ordered InP₀.₃₇₅Sb₀.₆₂₅ (Cm, monoclinic), Cm order with 42% unlike pairs; r2SCAN50 (remark: doubtful: it includes the strain energy of another functional's geometry); energy per atom referenced to the Cm-ordered phase with 54% unlike pairs: 5.030 meV atom⁻¹